Cu2Sb-type MnAlGe (space group P4/nmm) (-2% biaxial strain in the (110) plane) was studied in r²SCAN, where its lowest optical phonon at the zone centre (negative if imaginary) equals 125.4 cm⁻¹.
Within PET-MAD-S 1.6 (machine-learned potential), AlB2-type tantalum diboride (space group P6/mmm, no. 191) (uniaxially strained by -3% along [11-20], zero transverse strain) is found to have a lowest optical phonon at the zone centre (negative if imaginary) of 416.6 cm⁻¹.
Within SevenNet-l3i5 (machine-learned potential), tetragonal MoNbTi3Si3 (space group P4mm, no. 99) is found to have a lowest optical phonon at the zone centre (negative if imaginary) of 104.1 cm⁻¹.
Within SevenNet-l3i5 (machine-learned potential), rhombohedral IrFe3Sc2 (space group R-3m, no. 166) is found to have a lowest optical phonon at the zone centre (negative if imaginary) of 93.72 cm⁻¹.